First-principles data

Al4GaInSe6 in Cm, monoclinic / MS0 (remark: doubtful: it includes the strain energy of another functional's geometry) / energy relative to the composition-weighted average of GaAl2Se3 and InAl2Se3 in their C2/m forms 1.958 meV atom⁻¹